Simulation summary

## diamond-cubic Ge (Fd-3m), Bi on Ge's site next to a vacancy of Ge, at the measured lattice, charge -2, spin 1/2, about Cs symmetry
hybrid DFT (HSE06) results
remark: probably depends on the cell's size; sensitive to the k-mesh
total spin population on the Bi atoms: 0.00 electrons
total spin population on the Ge atoms: 1.00 electrons

## zircon-type hafnium orthosilicate, Bi substitutional on Hf (BiHf), q = 0, S = 1/2, near-D2d symmetry
PBEsol on HSE06 geometries results
total spin population on the Bi atoms: 0.23 electrons
total spin population on the Hf atoms: 0.00 electrons
total spin population on the O atoms: 0.74 electrons
total spin population on the Si atoms: 0.03 electrons